bare Mo(110), reaction C3H7Si* → C3H7* + Si* at a full inhibitor layer of trichloro(propyl)silane (bound by Si(nPr)Cl3 → SiC3H7* + 3 Cl*; 2.0 per nm²), 1.54 nm² cell by r²SCAN+rVV10 (remark: this method missed its lab check on layers' densities and losses; other bonds change too; the products may lie far above their lowest places) => reaction energy excluding product desorption 1.54 eV
CCH2CH2CO* → CCHCH2CO* + H* on Ru(0001) by RPBE//rev-vdW-DF2 (remark: not checked against measurements) => ΔE of reaction with adsorbates at infinite separation 0.19 eV